Calculated properties

With a mean-field microkinetic model on rev-vdW-DF2 (worse than guessing on published processes), we obtain for thermal ALD growth of Mo on the (111) surface of molybdenum by successive exposures to bis(cyclopentadienyl)dihydridomolybdenum(IV), O3 and H2 (doses: 10 Pa for 2 s then 100 Pa for 10 s then 100 Pa for 10 s, with 5 s purges) (remark: this model missed its lab check; the precursor already loosens a ligand as it lands; the model has no sink for the precursor's carbon, so any that stays limits growth; saturation is unsure, as dense layers rebuild the surface; by-products leave only because the model's crowding weakens their binding; self-limited growth) a net Mo gain per ALD cycle at a substrate temperature of 300 °C of 2.4 atoms/nm² and a net Mo gain per ALD cycle at a substrate temperature of 400 °C of 1.6 atoms/nm².